First-principles data

PBEsol run on monoclinic ordered Hf₀.₅Zr₀.₅O₂ (Pc, monoclinic), pressure: 2.5 GPa (remark: doubtful) finished: shortest Hf nearest-neighbour distance = 2.048 angstrom, distance from Hf to its farthest first-shell neighbor = 2.207 angstrom